diffusion of the pair of substitutional Ag and a vacancy on Si sites along the (211) twin boundary in C11b WSi2
functional: PBEsol
remark: not checked against measurements; may be too low, as the bulk's cell is small
segregation energy of the defect from the WSi2 lattice interior (negative = trapped at the boundary): -2.65 eV

diffusion of the pair of substitutional Al and a vacancy on Si sites along the coincidence interface of tetragonal WSi2(110) with Ti-terminated TiN(111), matched at 4:9 surface cells, rotated by 0.2°, TiN strained by 1.2% and 0.4%
functional: PBEsol
remark: the same calculation in r2SCAN missed its lab check; an idealized interface
segregation energy of the defect from the WSi2 lattice interior (negative = trapped at the boundary): -0.37 eV

diffusion of the pair of substitutional S and a vacancy on Si sites along the coincidence interface of tetragonal WSi2(110) with Ta-terminated WC-type TaN(0001), surface cell ratio 4:9, misorientation 0.2°, ε1 = 3.1% and ε2 = 2.3% in TaN
functional: PBEsol
remark: the same calculation in r2SCAN missed its lab check; an idealized interface
segregation energy of the defect from the WSi2 lattice interior (negative = trapped at the boundary): -1.89 eV